DFT results

Crystal, Space group, Theory, Result
Ba₂Pt₆ZnP, "R3̄m, No. 166", r2SCAN, N(EF) including spin-orbit coupling 0.48 per eV per atom
CsAg₂I₃, "Pnma, No. 62", HSE06, computed smallest direct gap 3.36 eV; computed band gap with SOC 3.06 eV; computed minimum direct band gap with spin-orbit coupling 3.06 eV
Hg₃RuO₂F₆, "P3̄m1, No. 164", HSE06, computed smallest direct gap 2.48 eV
Cu₂AuZnAl, "P2₁/m, No. 11", r2SCAN, real part of the dielectric function at 633 nm -15; imaginary part of the relative permittivity at 633 nm 10